[HSE06] CuI3 [P-1]: calculated energy gap = 0.56 eV
[r2SCAN] FeCo6Zn3 [P21/m]: shear modulus = 84 GPa, Young's modulus E = 217 GPa